Calculated properties

| formula | case | functional | remark | result |
|---|---|---|---|---|
| 4H-carborundum | Ga–Ga complex (Ga(Si)–Ga(Si)), 4H polytype, charge -1, spin 1/2, on the hexagonal site of Si and the hexagonal site of Si, about Cs symmetry, nucleus: C with 3 Si at 1.85 to 1.87 Å and 1 Ga at 2.03 Å, 3.14 Å from the atom with the most spin, mean of 2 alike | r2SCAN on HSE06 geometries | in a test radical the isotropic part was over 25% off the all-electron value | ¹³C Fermi contact term a 23.5 MHz; dipolar part of the ¹³C hyperfine interaction, (A∥ − A_iso)/2 12.3 MHz |
| diamond (carbon) | substitutional Cd, charge -1, spin 1/2, about C3v symmetry, nucleus: C with 4 C at 1.52 to 1.55 Å, 5.38 Å from the atom with the most spin, mean of 3 alike | HSE06 | - | ¹³C Fermi contact term a 9.28 MHz; dipolar part of the ¹³C hyperfine interaction, (A∥ − A_iso)/2 1.25 MHz; spin-up minus spin-down electron count in the atom's Voronoi cell 0.009 electrons; PAW-sphere s spin population of the atom 0.002 electrons; site-projected net spin of p character (PAW sphere) 0.005 electrons |